Simulation summary

Calculations on CaHgBr2 (space group R-3m) with PET-MAD-S 1.6 (machine-learned potential) yield a mean atomic volume of 38 Å^3/atom.
With GGA-PBEsol, we obtain for LiZr3 (space group P63/mmc) a Hill shear modulus of 25.60 GPa, an E_VRH of 68.91 GPa, a C11 of 107.6 GPa, a C12 of 57.81 GPa, a C13 of 57.58 GPa and a C33 of 109.7 GPa.
With HSE, we obtain for Pb₄CdSTe₄ (space group R-3m, no. 166) (+3% strain applied along the [1-100] axis) (remark: without LO-TO splitting) a highest optical phonon frequency at Γ of 190 cm-1.
With GGA-PBEsol, we obtain for CdSiF₆ (space group R-3, no. 148) a mean atomic volume of 13 Å^3/atom.
Calculations on Mg₂Nb₂Ti (space group I4/mmm, no. 139) with GGA-PBEsol yield an electronic density of states near the Fermi level (within about 0.2 eV) of 0.958 states/eV per atom.
With GGA-PBEsol, we obtain for Zr₂RuIn (space group P4/mmm, no. 123) (remark: doubtful) an average Fermi velocity of 2.676 10⁵ m/s.
With GGA-PBEsol, we obtain for stannite copper cadmium tin sulfide (space group I-42m, no. 121) (pressurized to 6 GPa) a mean atomic volume of 19 Å^3/atom.
Calculations on Ga4AsPSb2 (space group I-4) (+1.5% uniaxial strain along [100], other dimensions held) with HSE yield an average nearest-neighbor distance of 2.477 angstrom, a shortest Ga–neighbor distance in the first coordination shell of 2.405 angstrom and a distance from Ga to its farthest first-shell neighbor of 2.661 angstrom.